Relaxed structures from a DFT study of interstitial F near the interface of amorphous SiO2 on amorphous InGaZnO4

They can include metastable forms and reference structures, such as a clean host or a free molecule. Learned potentials proposed many of the starting structures, and made any amorphous part.

A periodic cell (FGa20In20O150Si35Zn20, charge -1), relaxed in HSE06:
246
Lattice="11 0 0 0 11 0 0 0 26.3236" pbc="T T T"
Si 9.296 10.041 0.107
O 7.61 9.932 0.185
O 9.771 0.506 0.405
O 6.819 1.88 0.398
O 1.457 7.67 0.415
Zn 8.901 2.128 0.553
O 4.682 3.567 0.589
Zn 0.536 5.817 0.614
Ga 6.29 0.164 0.707
O 2.074 2.558 0.718
F 2.84 5.476 0.653
In 5.091 5.745 0.774
O 2.22 10.557 0.815
O 9.547 6.077 1.05
O 6.511 7.39 1.087
O 9.919 9.011 1.212
In 8.459 7.572 1.839
Zn 2.908 3.948 1.949
Ga 0.873 8.708 1.907
In 1.916 1.055 2.196
O 9.039 3.203 2.157
O 0.937 4.735 2.29
O 6.041 10.768 2.469
O 4.409 5.415 2.732
Zn 4.608 9.376 2.717
O 2.753 8.45 2.814
Ga 10.637 3.594 2.911
O 0.048 7.495 3.143
O 0.756 10.247 3.094
O 6.018 2.815 3.238
O 0.419 1.993 3.335
Zn 7.863 2.432 3.415
O 3.101 2.553 3.429
O 3.512 10.935 3.382
Zn 3.689 6.971 3.728
O 8.135 8.512 3.661
Ga 5.599 4.508 3.8
Zn 7.399 10.275 3.845
Zn 0.807 5.881 3.933
In 5.026 1.197 4.021
O 7.059 5.604 3.992
Ga 2.241 9.809 4.119
O 8.551 0.813 4.231
O 5.143 8.228 4.3
O 10.325 4.484 4.569
In 10.632 0.595 4.652
In 9.942 8.135 4.759
Zn 6.833 7.381 4.887
O 2.438 6.141 4.96
Ga 2.534 2.194 5.153
O 6.184 10.9 5.281
O 1.706 0.562 5.408
In 8.412 4.924 5.432
O 4.779 4.555 5.471
O 7.291 3.156 5.66
O 2.592 9.014 5.705
O 10.498 9.821 5.712
O 4.222 1.851 5.903
O 8.61 6.952 5.885
Zn 5.067 9.319 5.977
O 0.192 7.006 6.118
In 7.903 1.226 6.346
O 10.081 1.831 6.322
O 1.871 3.545 6.28
Ga 3.166 4.962 6.287
Zn 10.862 3.621 6.358
Ga 1.905 7.502 6.503
Ga 5.661 3.519 6.758
O 6.233 7.945 6.983
In 1.98 10.476 7.237
O 9.444 4.777 7.343
O 2.998 6.359 7.462
Ga 10.001 6.636 7.508
O 8.157 10.517 7.491
Ga 4.48 0.967 7.629
O 6.105 1.822 7.623
Zn 10.024 9.822 7.588
O 4.246 10.142 7.562
O 6.58 4.909 7.72
O 3.993 3.866 7.909
Ga 7.528 8.842 7.911
O 2.729 1.235 8.2
O 1.602 8.615 8.191
Zn 10.335 1.634 8.343
O 9.219 8.131 8.299
Ga 2.378 3.003 8.437
Zn 5.7 6.619 8.404
O 8.467 2.216 8.474
O 0.301 10.964 8.452
Ga 7.965 4.018 8.62
O 0.546 3.24 8.737
O 0.352 6.168 8.8
Ga 6.792 1.472 9.404
In 2.29 6.956 9.399
O 4.353 7.627 9.514
Ga 10.775 4.673 9.648
O 6.834 9.11 9.614
O 5.014 0.699 9.698
In 4.737 9.612 9.697
Zn 4.81 4.065 9.815
O 6.606 3.291 9.947
O 8.946 4.851 9.968
Zn 0.916 9.621 9.971
O 3.097 3.005 10.248
O 6.311 6.139 10.453
O 3.5 5.545 10.575
O 7.652 0.711 10.844
O 2.852 10.103 10.755
In 8.34 9.688 10.892
O 10.305 10.32 10.867
In 3.155 1.105 10.99
O 1.39 7.976 11.101
Ga 7.939 5.82 11.237
O 0.535 4.948 11.32
Ga 4.786 6.721 11.32
O 9.776 2.469 11.457
Zn 2.37 4.27 11.523
O 8.996 7.245 11.689
In 7.749 2.647 11.802
Ga 10.598 0.863 11.863
O 1.293 1.553 12.003
O 4.748 8.463 12.079
In 0.135 6.882 12.345
O 5.742 2.486 12.373
Zn 10.582 3.809 12.614
O 7.612 4.612 12.592
In 2.699 8.896 12.722
O 7.576 9.468 12.809
O 3.626 1.12 13.065
O 4.581 5.688 13.08
O 9.945 0.014 13.434
O 2.204 6.838 13.389
O 2.471 4.151 13.459
Zn 8.521 7.89 13.531
Ga 5.762 9.178 13.529
Si 5.133 1.521 13.55
O 5.943 0.115 13.675
Zn 7.923 0.187 13.742
O 10.262 5.467 13.654
O 10.415 8.355 13.713
O 1.383 10.097 13.778
In 5.971 4.203 13.894
Si 3.133 5.603 13.896
In 1.932 2.041 14
O 8.251 2.077 14.017
O 10.885 2.666 14.154
Si 10.849 9.844 14.164
O 6.682 7.759 14.417
O 4.101 9.21 14.524
O 5.126 2.523 14.789
Si 9.493 2.523 14.978
Si 9.781 5.428 15.193
O 8.675 6.614 15.414
O 9.12 4 15.546
O 6.371 5.294 15.518
O 3.433 5.625 15.485
Si 7.031 6.713 15.622
O 10.37 9.992 15.723
O 2.122 1.975 15.974
O 0.056 5.678 16.133
Si 4.084 9.681 16.086
O 9.753 1.522 16.215
O 5.395 10.6 16.292
O 2.771 10.492 16.529
O 7.909 10.774 16.482
Si 9.517 10.99 16.661
Si 3.607 5.113 17.015
O 4.396 3.73 17.076
O 6.69 7.374 17.052
O 4.266 8.444 17.091
Si 2.488 0.977 17.151
Si 6.524 0.189 17.257
O 6.318 1.784 17.423
O 2.11 4.968 17.633
Si 0.592 5.52 17.633
Si 5.297 7.484 17.872
O 3.796 1.411 18.021
Si 4.965 2.525 17.959
O 4.48 6.104 17.959
O 1.289 0.892 18.229
O 9.938 10.747 18.19
O 0.565 7.013 18.268
O 10.608 4.551 18.48
O 6.489 10.525 18.729
Si 10.934 0.696 19.052
O 10.108 2.068 19.258
O 5.768 8.067 19.314
O 5.349 3.101 19.427
O 2.601 8.124 19.583
Si 10.357 3.575 19.745
Si 1.161 7.394 19.706
Si 5.894 9.589 19.895
O 4.368 9.954 20.312
O 0.263 0.033 20.476
O 3.13 4.012 20.462
O 1.356 6.03 20.528
O 0.178 8.403 20.494
O 0.665 3.523 20.674
Si 4.71 3.854 20.69
O 9.115 4.09 20.659
Si 3.34 8.834 20.845
O 5.272 5.363 20.887
Si 1.776 4.588 21.093
O 6.764 9.751 21.231
Si 0.618 9.724 21.338
O 4.051 7.665 21.717
O 2.196 9.604 21.683
O 4.981 3.004 22.03
Si 5.008 6.416 22.086
Si 8.819 3.981 22.249
O 7.556 3.025 22.508
O 6.458 6.98 22.461
O 1.889 4.762 22.68
O 10.856 9.789 22.735
O 6.109 0.817 22.798
O 8.898 8.046 22.82
Si 6.798 10.358 22.752
O 8.518 5.434 22.919
Si 6.136 2.408 22.982
O 10.153 3.478 22.998
O 8.377 10.61 23.066
Si 7.861 6.884 23.217
O 4.339 5.594 23.331
Si 9.448 9.46 23.412
O 6.149 9.373 23.82
Si 2.86 5.167 23.895
O 5.823 2.811 24.513
Si 10.563 3.52 24.57
O 2.291 6.54 24.56
O 0.734 2.438 24.793
O 2.934 3.813 24.792
O 7.625 6.922 24.824
O 2.795 9.23 25.022
O 9.681 9.389 24.997
O 2.999 1.045 25.089
O 10.872 4.999 25.187
O 9.137 3.223 25.328
Si 2.235 2.469 25.432
Si 2.689 7.703 25.629
In 6.149 8.439 25.605
In 8.676 5.285 25.737
Si 3.182 10.594 25.849
O 4.274 7.411 26.033
Si 5.988 3.171 26.086
O 6.793 4.591 26.257
O 4.79 10.394 26.266

A periodic cell (FGa20In20O150Si35Zn20, charge -1), relaxed in HSE06:
246
Lattice="11 0 0 0 11 0 0 0 26.3236" pbc="T T T"
O 7.381 9.447 0.018
O 6.828 4.481 0.142
Si 9.846 10.502 0.246
F 0.008 0.597 0.293
O 6.527 1.844 0.378
O 4.543 3.798 0.536
O 1.516 7.479 0.462
Ga 6.627 0.006 0.705
Zn 8.582 2.29 0.7
O 2.167 2.48 0.74
Zn 0.231 5.96 0.753
O 8.631 0.387 0.857
In 5.293 5.786 0.944
O 9.322 6.422 0.886
O 2.208 10.355 0.867
O 10.241 9.251 1.179
O 6.137 7.593 1.43
In 8.281 8.094 1.379
Ga 1.081 8.755 1.869
Zn 2.916 3.872 1.988
In 1.998 0.97 2.237
O 9.008 3.345 2.232
O 0.971 4.727 2.17
Zn 4.939 9.065 2.492
O 6.176 10.657 2.455
O 4.258 5.311 2.72
O 2.959 8.377 2.74
Ga 10.694 3.548 2.882
O 0.259 7.463 3.055
O 0.361 1.892 3.178
O 5.99 2.712 3.22
O 0.927 10.194 3.186
O 3.617 10.91 3.312
O 8.251 8.579 3.397
Zn 7.877 2.527 3.549
O 3.042 2.551 3.465
Ga 5.508 4.383 3.781
Zn 3.751 6.928 3.805
Zn 7.579 10.317 3.826
O 7.003 5.434 3.85
Zn 0.883 5.842 3.913
In 5.157 1.018 4.022
Ga 2.484 9.689 4.049
O 8.628 0.884 4.259
O 5.225 8.149 4.33
Zn 6.959 7.326 4.437
O 10.428 4.465 4.531
In 10.004 8.103 4.558
In 10.731 0.576 4.657
O 2.474 6.093 4.987
Ga 2.643 2.168 5.212
In 8.441 4.949 5.338
O 6.34 10.812 5.314
O 1.751 0.588 5.46
O 4.789 4.493 5.475
O 7.374 3.144 5.622
O 8.565 6.978 5.583
O 10.336 9.799 5.613
O 2.65 8.974 5.689
O 4.332 1.78 5.889
Zn 5.245 9.224 6.018
O 0.203 7.026 6.07
O 10.158 1.823 6.329
O 1.93 3.514 6.343
Zn 10.902 3.618 6.341
Ga 3.216 4.939 6.341
In 7.995 1.192 6.359
Ga 1.93 7.479 6.491
Ga 5.734 3.498 6.749
O 6.283 7.952 7.138
In 2.086 10.453 7.227
O 9.477 4.819 7.262
O 3.034 6.358 7.473
Ga 10.112 6.612 7.508
Zn 10.082 9.784 7.512
O 4.316 10.122 7.55
O 6.194 1.816 7.609
O 8.22 10.561 7.643
Ga 4.568 0.945 7.651
O 6.63 4.89 7.703
O 4.055 3.846 7.917
Ga 7.593 8.857 7.977
O 2.809 1.22 8.222
O 9.279 8.088 8.219
O 1.631 8.591 8.159
Zn 10.406 1.603 8.334
Ga 2.42 2.988 8.427
Zn 5.765 6.614 8.45
O 0.36 10.922 8.401
O 8.549 2.239 8.483
Ga 8.019 4.03 8.599
O 0.585 3.216 8.772
O 0.424 6.12 8.79
Ga 6.892 1.466 9.391
In 2.329 6.965 9.404
O 4.372 7.639 9.554
O 5.099 0.692 9.68
Ga 10.819 4.648 9.677
O 6.905 9.089 9.694
In 4.807 9.611 9.701
Zn 4.858 4.058 9.82
O 6.663 3.289 9.937
O 8.986 4.901 9.933
Zn 0.943 9.642 9.944
O 3.137 3.012 10.248
O 6.318 6.124 10.456
O 3.523 5.546 10.582
O 2.889 10.118 10.746
O 10.345 10.373 10.845
O 7.704 0.74 10.884
In 8.393 9.719 10.942
In 3.179 1.114 10.973
O 1.394 8.007 11.085
Ga 7.965 5.844 11.22
O 0.559 4.974 11.341
Ga 4.796 6.736 11.329
O 9.797 2.533 11.46
Zn 2.395 4.271 11.522
O 9.009 7.272 11.695
Ga 10.611 0.917 11.845
In 7.761 2.689 11.8
O 1.311 1.591 11.992
O 4.76 8.478 12.097
In 0.148 6.916 12.347
O 5.746 2.53 12.37
Zn 10.597 3.853 12.642
O 7.628 4.653 12.591
In 2.702 8.932 12.71
O 7.589 9.483 12.843
O 3.631 1.151 13.055
O 4.579 5.714 13.096
O 9.947 0.054 13.404
O 2.202 6.869 13.379
Si 5.135 1.556 13.541
O 2.468 4.178 13.464
Ga 5.757 9.21 13.541
Zn 8.518 7.898 13.552
O 5.942 0.146 13.652
Zn 7.921 0.225 13.707
O 10.262 5.512 13.67
O 10.414 8.391 13.705
O 1.379 10.132 13.776
In 5.978 4.234 13.893
Si 3.123 5.633 13.897
In 1.933 2.063 13.991
O 8.243 2.107 14.006
Si 10.84 9.884 14.149
O 10.88 2.692 14.169
O 6.657 7.794 14.442
O 4.072 9.255 14.52
O 5.128 2.552 14.785
Si 9.478 2.553 14.976
Si 9.756 5.458 15.199
O 8.652 6.648 15.419
O 9.091 4.029 15.534
O 6.354 5.321 15.528
O 3.392 5.669 15.493
Si 7.004 6.744 15.639
O 10.33 10.035 15.702
O 2.109 2.011 15.967
Si 4.046 9.729 16.08
O 9.712 1.556 16.22
O 0.015 5.692 16.163
O 5.352 10.661 16.259
O 7.87 10.797 16.506
O 2.733 10.53 16.551
Si 9.48 0.02 16.656
Si 3.563 5.152 17.019
O 4.364 3.774 17.07
O 6.658 7.392 17.076
O 4.245 8.496 17.088
Si 6.474 0.233 17.243
Si 2.454 1.024 17.158
O 6.29 1.83 17.404
O 2.07 4.987 17.645
Si 0.546 5.518 17.66
Si 4.939 2.567 17.945
Si 5.256 7.524 17.879
O 3.766 1.458 18.027
O 4.426 6.151 17.963
O 1.242 0.978 18.231
O 9.919 10.774 18.179
O 0.501 7.001 18.312
O 10.57 4.539 18.511
O 6.365 10.574 18.712
Si 10.895 0.728 19.056
O 10.029 2.074 19.316
O 5.702 8.116 19.326
O 5.344 3.143 19.41
O 2.52 8.118 19.635
Si 10.309 3.583 19.79
Si 1.084 7.38 19.754
Si 5.793 9.646 19.892
O 4.264 9.969 20.347
O 3.1 4.051 20.378
O 0.246 0.023 20.454
O 0.082 8.382 20.528
O 1.278 6.019 20.59
O 0.64 3.49 20.685
Si 4.677 3.902 20.652
O 9.114 4.162 20.739
O 5.231 5.412 20.862
Si 3.254 8.838 20.894
Si 1.752 4.563 21.074
O 6.689 9.873 21.201
Si 0.516 9.718 21.35
O 2.086 9.568 21.744
O 3.995 7.676 21.753
O 4.92 3.072 22.01
Si 4.981 6.441 22.082
Si 8.781 4.053 22.323
O 6.448 7.008 22.425
O 7.492 3.115 22.535
O 1.922 4.649 22.659
O 10.677 9.83 22.695
Si 6.63 10.416 22.747
O 6.007 0.909 22.847
Si 6.061 2.501 22.995
O 10.095 3.512 23.083
O 8.49 5.495 23.062
O 8.191 10.643 23.147
O 4.328 5.591 23.324
O 8.808 8.106 23.276
Si 7.729 6.914 23.377
Si 9.349 9.621 23.559
O 5.863 9.392 23.682
Si 2.879 5.057 23.875
O 5.739 2.986 24.505
O 2.216 6.365 24.584
Si 10.496 3.489 24.66
O 0.708 2.448 24.833
O 2.933 3.714 24.792
O 7.256 6.799 24.927
O 2.796 9.082 25.042
O 2.903 0.909 25.13
O 9.798 9.956 25.061
O 10.738 4.968 25.313
Si 2.213 2.379 25.449
O 9.078 3.12 25.392
In 5.777 8.485 25.503
Si 2.643 7.549 25.605
In 8.588 5.258 25.728
Si 3.172 10.463 25.895
O 4.185 7.146 26.018
Si 5.843 3.192 26.11
O 4.76 10.302 26.307

A periodic cell (Ga20In20O150Si35Zn20), relaxed in r2SCAN:
245
Lattice="11 0 0 0 11 0 0 0 26.3236" pbc="T T T"
Si 9.372 10.05 0.037
O 4.772 10.27 0.091
O 9.87 0.529 0.213
O 7.677 9.975 0.164
O 6.784 1.865 0.311
Zn 8.905 2.087 0.472
O 4.777 3.761 0.471
O 1.62 7.389 0.554
Ga 6.32 0.153 0.701
O 2.312 2.48 0.687
Zn 0.537 5.581 0.671
O 2.102 10.405 0.797
In 5.556 5.804 0.916
O 9.643 6.113 0.906
O 6.77 7.473 1.15
O 10.073 9.087 1.166
Zn 3.405 3.702 1.855
In 8.764 7.588 1.93
Ga 0.98 8.754 1.853
O 9.144 3.173 1.991
In 1.884 1.021 2.168
Ga 10.878 3.751 2.321
O 6.097 10.841 2.476
O 4.396 5.407 2.632
Zn 4.64 9.463 2.687
O 2.744 8.518 2.819
O -0.001 7.569 3.103
O 0.753 10.325 3.124
O 0.523 2.19 3.247
O 6.142 2.919 3.176
O 3.539 0.011 3.317
O 3.269 2.607 3.438
Zn 8.088 2.688 3.48
Zn 3.723 7.027 3.659
O 8.198 8.607 3.68
Ga 5.587 4.54 3.836
O 10.334 4.892 3.804
Zn 7.466 10.381 3.829
In 5.114 1.284 3.996
O 6.996 5.694 4.063
Zn 0.79 6.103 4.139
Ga 2.267 9.909 4.126
O 8.595 0.918 4.233
O 5.147 8.293 4.234
In 10.674 0.766 4.626
O 9.731 3.983 4.796
Zn 6.856 7.513 4.842
In 9.977 8.286 4.812
O 2.505 6.205 4.901
Ga 2.578 2.3 5.131
O 6.194 10.927 5.264
O 1.758 0.661 5.358
O 4.743 4.591 5.474
O 7.148 3.116 5.688
O 2.65 9.088 5.692
In 8.072 5.023 5.764
O 10.657 9.932 5.776
O 4.263 1.923 5.931
O 8.657 7.04 5.928
Zn 5.048 9.363 5.962
O 0.255 7.007 6.063
O 1.818 3.633 6.214
Ga 3.137 5.02 6.275
In 7.9 1.243 6.365
O 10.091 1.777 6.429
Zn 10.796 3.593 6.523
Ga 1.946 7.604 6.534
Ga 5.539 3.427 6.751
O 6.221 7.945 6.932
In 1.911 10.539 7.207
O 9.439 4.833 7.446
O 3.033 6.42 7.443
O 8.152 10.492 7.446
Ga 10.022 6.692 7.494
O 6.607 4.921 7.637
Zn 10.018 9.889 7.627
O 4.234 10.129 7.58
Ga 4.463 0.939 7.681
O 6.09 1.774 7.686
O 3.969 3.913 7.921
Ga 7.526 8.822 7.893
O 2.703 1.275 8.175
O 1.579 8.647 8.156
O 9.245 8.172 8.328
Zn 5.64 6.626 8.358
O 0.305 -0.001 8.531
Zn 10.29 1.629 8.466
O 8.446 2.233 8.519
Ga 2.365 3.038 8.466
O 0.519 3.28 8.703
Ga 7.902 4.021 8.709
O 0.366 6.194 8.77
In 2.273 6.976 9.404
Ga 6.755 1.456 9.455
O 4.337 7.619 9.498
Ga 10.727 4.718 9.623
O 6.822 9.087 9.595
O 4.961 0.701 9.749
In 4.732 9.602 9.749
Zn 4.777 4.101 9.873
O 6.553 3.303 9.957
O 8.911 4.869 10.024
Zn 0.902 9.652 9.997
O 3.072 3.024 10.257
O 6.266 6.101 10.433
O 3.454 5.553 10.586
O 2.81 10.1 10.758
O 7.622 0.681 10.874
In 8.333 9.614 10.913
O 10.282 10.312 10.89
In 3.116 1.11 10.998
O 1.356 7.995 11.082
O 0.5 4.968 11.297
Ga 7.89 5.846 11.271
Ga 4.761 6.721 11.324
O 9.737 2.478 11.427
Zn 2.318 4.271 11.534
O 8.936 7.302 11.677
In 7.713 2.639 11.847
Ga 10.554 0.871 11.862
O 1.247 1.591 11.976
O 4.747 8.492 12.036
In 0.113 6.899 12.341
O 5.68 2.491 12.366
Zn 10.546 3.82 12.585
O 7.57 4.626 12.617
In 2.679 8.925 12.723
O 7.562 9.471 12.848
O 3.575 1.088 13.074
O 4.553 5.709 13.071
O 9.906 0.042 13.447
O 2.17 6.859 13.38
Si 5.081 1.514 13.549
O 2.433 4.165 13.462
Ga 5.742 9.178 13.525
O 10.21 5.481 13.624
Zn 8.502 7.895 13.568
O 5.908 0.117 13.668
O 10.399 8.375 13.707
Zn 7.888 0.188 13.771
O 1.356 10.154 13.754
In 5.92 4.203 13.917
Si 3.1 5.621 13.89
In 1.88 2.031 13.999
O 8.196 2.091 14.028
O 10.836 2.683 14.132
Si 10.828 9.87 14.158
O 6.622 7.717 14.381
O 4.066 9.187 14.505
O 5.063 2.511 14.795
Si 9.454 2.54 14.98
Si 9.753 5.444 15.176
O 8.644 6.636 15.402
O 9.088 4.021 15.545
O 3.426 5.647 15.474
O 6.349 5.276 15.554
Si 6.99 6.711 15.616
O 10.385 10.007 15.727
O 2.074 2.01 15.979
O 0.047 5.696 16.097
Si 4.047 9.666 16.071
O 9.722 1.535 16.215
O 5.387 10.547 16.269
O 7.902 10.743 16.442
O 2.743 10.51 16.481
Si 9.507 10.993 16.654
O 4.393 3.726 17.037
Si 3.602 5.109 16.999
O 6.646 7.41 17.028
Si 2.465 0.987 17.131
O 4.199 8.435 17.093
Si 6.516 0.159 17.224
O 6.317 1.759 17.347
O 2.102 4.946 17.608
Si 0.589 5.51 17.597
Si 4.973 2.509 17.896
Si 5.258 7.49 17.867
O 3.795 1.402 17.982
O 4.468 6.092 17.96
O 1.277 0.888 18.223
O 9.912 10.749 18.189
O 0.571 6.99 18.263
O 10.606 4.528 18.432
O 6.481 10.525 18.716
Si 10.922 0.689 19.049
O 10.092 2.06 19.27
O 5.74 8.069 19.311
O 5.393 3.076 19.362
O 2.612 8.105 19.575
Si 10.382 3.574 19.716
Si 1.171 7.371 19.7
Si 5.88 9.595 19.888
O 4.354 9.959 20.314
O 3.171 4.001 20.404
O 0.268 0.018 20.47
O 1.379 6.019 20.549
O 0.181 8.382 20.483
O 0.712 3.504 20.621
Si 4.756 3.839 20.617
O 9.172 4.142 20.65
O 5.313 5.352 20.807
Si 3.347 8.815 20.841
Si 1.822 4.562 21.062
O 6.738 9.751 21.241
Si 0.623 9.704 21.325
O 4.069 7.638 21.71
O 2.197 9.568 21.693
O 5.037 2.988 21.962
Si 5.048 6.388 22.021
Si 8.888 3.937 22.229
O 7.632 2.955 22.43
O 6.508 6.952 22.372
O 1.97 4.69 22.662
O 10.854 9.775 22.723
O 8.931 7.979 22.777
Si 6.775 10.332 22.773
O 6.115 0.809 22.861
Si 6.19 2.41 22.926
O 10.243 3.407 22.932
O 8.549 5.357 22.993
O 8.359 10.544 23.093
Si 7.874 6.838 23.18
O 4.427 5.526 23.273
Si 9.454 9.399 23.385
O 6.093 9.351 23.84
Si 2.991 5.009 23.862
O 5.897 2.935 24.433
Si 10.633 3.425 24.514
O 3.068 3.617 24.714
O 2.46 6.268 24.742
O 0.8 2.34 24.807
O 7.597 6.894 24.785
O 9.684 9.272 24.971
O 3.018 0.848 25.092
O 10.969 4.917 25.103
O 2.873 9.01 25.105
O 9.181 3.162 25.224
Si 2.32 2.32 25.379
In 8.818 5.279 25.583
In 6.263 8.431 25.634
Si 2.817 7.494 25.742
Si 3.177 10.416 25.896
Si 6.087 3.215 26.006
O 4.391 7.244 26.204
O 7.004 4.545 26.289
